Compound, System, Method, Remark, Harmonic frequency ω [cm^-1]
OH-terminated α-cristobalite SiO2(101) with 4.9 single Si-OH groups per nm², "band of the symmetric Hf-N stretch of N bonded to two C and Hf (mixed with the rock of CH3 bonded to N; symmetric N-C stretch of CH3 bonded to N; one mode per cell) at the reacting site after the step Mg-O-H* + Hf(NMe2)4 → Mg-O-Hf(NMe2)3* + HNMe2 (earlier: MgCp2 binds at O-H and loses Cp as CpH, then H2O replaces the grafted group's Cp with OH, releasing CpH), cell area 1.6 nm²", rev-vdW-DF2, such values missed their lab check in r2SCAN+rVV10; the product may have lower forms, 521